[DFT-r2SCAN] interstitial H at the Σ5 (310)[001] symmetric tilt grain boundary in rock-salt TiN, one solute atom per 0.57 nm² (remark: not checked against measurements): segregation energy from an interstitial site in bulk TiN (negative if bound) (most stable site) = -2.56 eV